Calculated properties

A Zn atom (bonded to 4 O; 2.99 Å from the defect) at an O vacancy holding one H (charge -1; as H on metal; the missing O was bonded to 2 In and 2 Zn; nearest metals In at 2.2 Å, In at 2.2 Å, Zn at 2.5 Å, Zn at 2.9 Å and Zn at 3.0 Å) in amorphous In-Ga-Zn oxide (In:Ga:Zn = 2:1:2) was studied in r²SCAN (remark: not checked against measurements; a learned potential made the glass; it may ionize in a larger cell; metals trap two of the electrons, and in HSE06 such forms are almost never as stable as charge +1; includes a lasting rearrangement of the glass; without the cell's charged background, about 0.2 eV higher per unit of positive charge; with the core hole its sign may differ), where its initial-state ΔBE(Zn 1s) vs. the Zn mean in the defect-free film equals 0.21 eV and its Zn 1s binding energy shift in the initial-state approximation, relative to the same atom without the defect equals 0.36 eV.

Within ωB97M-V//PBE0-D3(BJ), gaseous PCl is found to have an electronic ground-state spin multiplicity of 3.

Within r²SCAN, an O atom (bonded to 1 In, 1 Ga and 2 Zn; 3.02 Å from the defect) at interstitial H (charge +1; as a hydroxyl; nearest metals Zn at 2.5 Å, Zn at 2.5 Å, In at 2.7 Å, Ga at 3.0 Å and Ga at 3.0 Å) in a-InGaZnO₄ (cooling rate 270 K/ps) (remark: such values missed their lab check; a learned potential made the glass) is found to have a ¹⁷O quadrupolar coupling constant C_Q of 2.60 MHz and a quadrupole asymmetry parameter η of 0.32.

gaseous Hf(NH2)2(NMe2)2 (name: diamidobis(dimethylamido)hafnium) was studied in ωB97M-V without VV10//ωB97X-D3(BJ), where its μ_tot equals 0.32 D.

Ir₅Hf₃B₂ (P4/mbm, no. 127) (relaxed using the r2SCAN functional) was studied in PBEsol + Boltzmann transport with a constant relaxation time (remark: the same calculation in r2SCAN missed its lab check on Hall coefficients for a constant mean free path; a component's sign depends on the scattering that is assumed; so anisotropic that a polycrystal's value can lie far from the mean; numerically unsure, as it hardly conducts in one direction), where its weak-field ordinary Hall coefficient at 295 K with the magnetic field along the a axis equals 0.129 ×10⁻¹⁰ m³/C, its low-field ordinary Hall coefficient R_H at 295 K for B ∥ c equals -52.0 ×10⁻¹⁰ m³/C and its orientationally averaged weak-field ordinary Hall coefficient at 295 K equals -17.2 ×10⁻¹⁰ m³/C.

*SiCl(CH₃)₃ → *Si(CH₃)₃ + *Cl over Ru(0001) was studied in r2SCAN+rVV10//rev-vdW-DF2 (remark: not checked against measurements), where its surface reaction energy ΔE, each adsorbate in its own cell equals -1.47 eV.

Within rev-vdW-DF2, EtNH2 adsorbed on bare RuAl(110) (coverage 1.00 per nm², intact) is found to have a shortest bond from adsorbate N to surface Ru of 2.25 Å.

Within r2SCAN+rVV10 + harmonic transition-state theory on rescaled rev-vdW-DF2 geometries and vibrations, O diffusion into the Al-terminated θ-CuAl₂(001) surface (9.6 at./nm² of adsorbed O (7 per simulation cell), weakest-bound atom migrating from the shallower (≤ 2.15 Å) to the deeper (2.15–5 Å) subsurface region, most stable site in each, others as surface spectators) (remark: not checked against measurements; the layer reconstructs the surface, and other reconstructions may be lower; a host atom moved far off its site; a whole plane shifted sideways, so it may depend on the slab's size) is found to have a log₁₀ rate constant (s⁻¹) at 200 °C of -0.3, a log₁₀ rate constant (s⁻¹) at 300 °C of 2.0 and a log₁₀ rate constant (s⁻¹) at 400 °C of 3.6.

Within rev-vdW-DF2//r2SCAN+rVV10, the reaction HCl(g) → HCl(surface, split or whole) on (010)-oriented β-Ga₂O₃ with a hydroxylated surface (5.8 bridging and 5.8 terminal OH per nm²), treated with HCl to an adsorbed density of 1.5 nm⁻² (surface unit cell of 1.37 nm²) (remark: not checked against measurements) is found to have an average reaction energy from zero to this coverage of -1.40 eV and a mean energy of reaction for raising the coverage from 0.7 per nm² to this value of -1.41 eV.

Within PBE0-D3(BJ), the gas-phase reaction Ag(NEtMe) → Ag(NHMe) + C2H4 (remark: not checked against measurements) is found to have a ΔH^‡(298 K), single step of 194.3 kJ mol⁻¹ and a ΔS^‡ for one step at 298 K, 1 bar of -3 J/(mol K).

single Ni atom on freestanding pristine monolayer 1T-PtS₂ was studied in r2SCAN+rVV10 (remark: not checked against measurements; may not be converged), where its activation energy for penetration of the sheet from the site where it lands equals 2.19 eV.

the gas-phase reaction In(allyl)3 → In(allyl)2 + allyl was studied in ωB97M(2)//PBE0-D3(BJ) (remark: not checked against measurements), where its bond dissociation enthalpy (BDE) at 298 K equals 193.0 kJ mol⁻¹.

the gas-phase reaction Al(EtCp)(CH3)2 → Al(CH3)3 + cyclo[C(CH2)CHCHCHCH] was studied in optB88-vdW//PBE0-D3(BJ) (remark: not checked against measurements), where its 298 K enthalpy of reaction equals 131.5 kJ mol⁻¹.

Within rev-vdW-DF2, the reaction CH3C(O)2CHC(CH3)O* → CH3C(CH)O* + CH3C(O)O* on Ir(211) (remark: this method missed its lab check) is found to have an activation energy from the adsorbed reactant of 0.29 eV.

Within r2SCAN+rVV10, HfI4 adsorbed on clean cobalt (0001) surface (0.84 nm² surface unit cell) is found to have a minimum interatomic distance between Hf of the adsorbed molecule and Co of the substrate surface of 2.30 Å, a minimum interatomic distance between I of the adsorbed molecule and Co of the substrate surface of 2.67 Å, a largest Hf-I bond stretch on adsorption of 14 % and a net Bader charge on the adsorbed molecule of -0.22 e.

one Ir atom on free-standing monolayer 1H-MoSe2 with a vacancy of one Mo and three of its Se neighbours (cut from the upper face) was studied in r2SCAN+rVV10 (remark: this method missed its lab check), where its binding energy at the most stable site, relative to the free atom (positive = bound) equals 7.72 eV, its energy relative to bulk Ir at its deepest site equals -0.14 eV and its ΔE at the most stable site, relative to an adatom on the defect-free sheet equals -4.82 eV.

the gas-phase electron-impact dissociative ionization e + C₂F₃Br → CFBr⁺ + CF₂ + 2e (parent molecule: bromotrifluoroethylene) was studied in ωB97M-V//ωB97X-D3(BJ), where its E_th (thermochemical, 0 K) equals 13.35 eV.

Within PBE0-D3(BJ)//ωB97X-D3(BJ), gaseous AsCl2(SH) (name: dichloro(sulfanyl)arsine) (remark: not checked against measurements) is found to have a vertical ionization potential of 9.85 eV, an IE_ad of 9.57 eV, an adiabatic electron affinity (AEA) of 1.87 eV and a vertical detachment energy (VDE) of the anion of 3.35 eV.

Within PBEsol + non-self-consistent spin-orbit coupling on rescaled r2SCAN geometries, Os (P63/mmc) (remark: not checked against measurements) is found to have an area-normalised bulk conductance in the ballistic limit ([101̄0] direction, 300 K) of 1.09 ×10¹⁵ S/m².

Within r2SCAN on HSE06 geometries, the indium-vacancy pair (InHf–VO) in monoclinic HfO₂ (P2₁/c, no. 14) (charge -2, spin 1/2, on the O site with 3 Hf at a mean 2.08 Å, about C1 symmetry, nucleus: Hf with 6 O at 2.10 to 2.24 Å, with the most spin) is found to have a spin-up minus spin-down electron count in the atom's Voronoi cell of 0.354 electrons.

AlN (P6₃mc, no. 186) (wurtzite, equibiaxial tensile strain in the (112̄0) plane, out-of-plane stress relaxed) was studied in PBEsol, where its mean in-plane true stress σ_∥ (biaxial ε = 12%) equals 36.6 GPa, its mean in-plane true stress σ_∥ (biaxial ε = 14%) equals 39.1 GPa, its mean in-plane true stress σ_∥ (biaxial ε = 16%) equals 40.2 GPa, its mean in-plane true stress σ_∥ (biaxial ε = 17%) equals 40.2 GPa and its mean in-plane true stress σ_∥ (biaxial ε = 18%) equals 39.8 GPa.

Within rev-vdW-DF2, Al filling a single Rh vacancy 3.3 Å beneath the MnP-type RhSi(011) surface with Si termination (cell edges b₀ < a₀ < c₀) (remark: this method missed its lab check on pure metals) is found to have a ΔE_sub (Al from Al(s), Rh to Rh(s)) of 1.41 eV.

Within scalar-relativistic PBE0, a pair of neutral Be and F atoms in vacuum (pair energy minus the sum of the isolated-atom energies, lowest state found) (remark: not checked against measurements) is found to have an interaction potential at an internuclear distance of 0.25 Å of 568.6 eV, an interaction potential at an internuclear distance of 0.3 Å of 381.7 eV, an interaction potential at an internuclear distance of 0.35 Å of 270.6 eV, an interaction potential at an internuclear distance of 0.4 Å of 201.5 eV, an interaction potential at an internuclear distance of 0.45 Å of 156.3 eV and an interaction potential at an internuclear distance of 0.5 Å of 121.5 eV.

the gas-phase dissociative electron attachment e⁻ + ZrCl3(NEt2) → ZrCl3 + NEt2⁻ was studied in ωB97M-V//ωB97X-D3(BJ) (remark: not checked against measurements), where its E_th (thermochemical, 0 K) equals 3.18 eV.